With LAK on r2SCAN geometries, we obtain for an O atom (bonded to 1 In and 2 Ga at 1.83 to 2.11 Å) in a-InGaZnO$_{4}$ obtained at a quenching rate of 3 K ps⁻¹ (defect-free, melt-quenched sample 8) (remark: such values missed their lab check; a learned potential made the glass; the sign means little, as η is near 1) a ¹⁷O quadrupole coupling constant (C_Q) of -3.76 MHz.
Calculations on an O atom (bonded to 2 In and 2 Zn at 1.94 to 2.40 Å) in amorphous InZnO_x (In/Zn = 1/3) (defect-free, melt-quenched sample 2) with r2SCAN with semicore states (remark: such values missed their lab check; a learned potential made the glass; the sign means little, as η is near 1) yield a ¹⁷O quadrupole coupling constant (C_Q) of -1.39 MHz.
Calculations on an O atom (bonded to 1 In and 2 Ga; 2.46 Å from the defect) at interstitial H (charge -1; as H on metal; nearest metals Ga at 1.8 Å, In at 1.8 Å, In at 2.9 Å, Ga at 3.0 Å and Ga at 3.3 Å) in amorphous In-Ga oxide (In:Ga = 2:1) with HSE06 on r2SCAN geometries (remark: such values missed their lab check; a learned potential made the glass; usually not the lowest form at this charge) yield a ¹⁷O quadrupole coupling constant (C_Q) of 2.63 MHz.
With HSE06 on r2SCAN geometries, we obtain for an O atom (bonded to 2 Ga and 1 Zn; 3.84 Å from the defect) at interstitial H (charge -1; as H on metal; nearest metals In at 1.8 Å, Zn at 2.0 Å, In at 2.8 Å, Ga at 2.9 Å and Zn at 3.2 Å) in amorphous oxide with a metal composition of In:Ga:Zn = 1:3:2 (remark: such values missed their lab check; a learned potential made the glass; usually not the lowest form at this charge) a ¹⁷O quadrupole coupling constant (C_Q) of -2.85 MHz.
Calculations on an O atom (bonded to 3 In; to 4 In without the defect; 2.58 Å from the defect) at an O vacancy holding one H (charge +1; as H on metal; the missing O was bonded to 4 In; nearest metals In at 1.8 Å, In at 2.6 Å, In at 2.6 Å, In at 3.6 Å and In at 3.6 Å) in In$_{2}$O$_{3}$ in the amorphous state with LAK on r2SCAN geometries (remark: such values missed their lab check; a learned potential made the glass; includes a lasting rearrangement of the glass; the sign means little, as η is near 1) yield a ¹⁷O quadrupole coupling constant (C_Q) of -3.42 MHz.
With HSE06 on r2SCAN geometries, we obtain for an O atom (bonded to 3 Ga at 1.87 to 1.95 Å) in Ga$_{2}$O$_{3}$ in the amorphous state (defect-free, melt-quenched sample 2) (remark: such values missed their lab check; a learned potential made the glass) a ¹⁷O quadrupole coupling constant (C_Q) of 5.77 MHz.
With r2SCAN with semicore states, we obtain for an O atom (bonded to 2 In and 2 Zn at 1.95 to 2.35 Å) in amorphous oxide with a metal composition of In:Ga:Zn = 2:1:3 (defect-free, melt-quenched sample 2) (remark: such values missed their lab check; a learned potential made the glass) a ¹⁷O quadrupole coupling constant (C_Q) of 2.57 MHz.
With HSE06 on r2SCAN geometries, we obtain for an O atom (bonded to 2 In, 1 Ga and 1 Zn; 2.87 Å from the defect) at an O vacancy (charge +2; the missing O was bonded to 2 In and 2 Zn; nearest metals Zn at 2.2 Å, Zn at 2.4 Å, In at 2.5 Å, In at 2.7 Å and Ga at 2.9 Å) in amorphous oxide with a metal composition of In:Ga:Zn = 2:1:1 (remark: such values missed their lab check; a learned potential made the glass; includes a lasting rearrangement of the glass) a ¹⁷O quadrupole coupling constant (C_Q) of 2.49 MHz.
With HSE06 on r2SCAN geometries, we obtain for an O atom (bonded to 2 In and 2 Zn; to 2 In, 1 Ga and 1 Zn without the defect; 3.80 Å from the defect) at an O vacancy holding one H (charge +1; as H on metal; the missing O was bonded to 2 In, 1 Ga and 1 Zn; nearest metals In at 2.1 Å, Ga at 2.1 Å, In at 2.2 Å, Zn at 2.4 Å and Zn at 3.4 Å) in amorphous In-Ga-Zn oxide (In:Ga:Zn = 4:1:1) (remark: such values missed their lab check; a learned potential made the glass) a ¹⁷O quadrupole coupling constant (C_Q) of 3.01 MHz.
With LAK on r2SCAN geometries, we obtain for an O atom (bonded to 2 In, 1 Ga and 1 Zn; 3.62 Å from the defect) at interstitial H (charge +1; as a hydroxyl; nearest metals Ga at 2.3 Å, Zn at 2.4 Å, Ga at 2.8 Å, In at 3.1 Å and Zn at 3.2 Å) in amorphous oxide with a metal composition of In:Ga:Zn = 4:2:3 (remark: such values missed their lab check; a learned potential made the glass) a ¹⁷O quadrupole coupling constant (C_Q) of -1.80 MHz.
With DFT-r2SCAN, we obtain for an O atom (bonded to 1 In and 4 Zn; to 1 In and 3 Zn without the defect; 2.86 Å from the defect) at an O vacancy holding one H (charge +1; as H on metal; the missing O was bonded to 1 In and 3 Zn; nearest metals Zn at 1.9 Å, In at 1.9 Å, Zn at 2.1 Å, Zn at 2.6 Å and Zn at 3.3 Å) in amorphous InZnO_x (In/Zn = 1/1) (remark: such values missed their lab check; a learned potential made the glass) a ¹⁷O quadrupole coupling constant (C_Q) of -2.32 MHz and an EFG tensor asymmetry of 0.82.
Calculations on an O atom (bonded to 3 In and 1 Zn; 3.40 Å from the defect) at an O vacancy (charge +2; the missing O was bonded to 2 In and 1 Zn; nearest metals Zn at 2.0 Å, In at 2.3 Å, In at 2.6 Å, Ga at 3.2 Å and Zn at 3.3 Å) in amorphous In-Ga-Zn oxide (In:Ga:Zn = 3:1:2) with LAK on r2SCAN geometries (remark: such values missed their lab check; a learned potential made the glass) yield a ¹⁷O quadrupole coupling constant (C_Q) of -1.06 MHz.